Simulation summary

| formula | symmetry | case | functional | remark | result |
|---|---|---|---|---|---|
| RaMgAsH | P3m1 | - | PBEsol | - | hole mass (harmonic mean over directions) 0.623 m_e; shear modulus (Hill average) 26.44 GPa; Young's modulus (Hill average) 65.13 GPa; elastic constant C11 94.48 GPa; elastic constant C12 36.35 GPa |
| Pb3Be3S2Se4 | Cm | +1.5% uniaxial strain along [010] | TASK | - | hole mass (harmonic mean over directions) 0.730 m_e |
| WGeO4 | Pnna | -2% biaxial strain in the (001) plane | r2SCAN | - | hole mass (harmonic mean over directions) 3.110 m_e; energy relative to the unstrained cell 6.995 meV/atom; mean in-plane stress, positive in tension -4.015 GPa |
| zinc-blende Si0.5Ge0.5 | - | -1% uniaxial strain along [001] | LDA | - | hole mass (harmonic mean over directions) 0.165 m_e; energy relative to the unstrained cell 0.747 meV/atom; uniaxial stress, positive in tension -1.107 GPa |
| CO2 | P42/mnm | at 1 GPa | HSE06+D3 | doubtful: two programs disagree under rVV10 | hole mass (harmonic mean over directions) 2.845 m_e |
| In7GaSe4S4 | P3m1 | +1.5% uniaxial strain along [0001] | rev-vdW-DF2 | - | hole mass (harmonic mean over directions) 0.228 m_e; energy relative to the unstrained cell 0.505 meV/atom; uniaxial stress, positive in tension 0.431 GPa |
| B5AlN4P2 | R3 | -0.5% biaxial strain in the (0001) plane | GFN1-xTB (tight binding) | - | hole mass (harmonic mean over directions) 0.628 m_e; energy relative to the unstrained cell 0.723 meV/atom; mean in-plane stress, positive in tension -2.542 GPa |
| CsPCl6 | F-43m | - | HSE06 | doubtful | hole mass (harmonic mean over directions) 3.472 m_e |
| C14H12F4At2N2 | P21/c | - | optB88-vdW | doubtful | hole mass (harmonic mean over directions) 5.157 m_e |
| Zn3AsCl3 | Pm | - | r2SCAN | - | hole mass (harmonic mean over directions) 0.340 m_e; shear modulus (Hill average) 12.79 GPa; Young's modulus (Hill average) 33.31 GPa; Poisson's ratio (Hill average) 0.302; longitudinal speed of sound in a polycrystal 3.575 km/s |
| Mg3MoN4 | Pmn21 | -0.75% biaxial strain in the (010) plane | r2SCAN | doubtful | hole mass (harmonic mean over directions) 1.674 m_e |
| MgZnGa2Al2O8 | Imm2 | - | PBEsol+U | doubtful | hole mass (harmonic mean over directions) 1.944 m_e |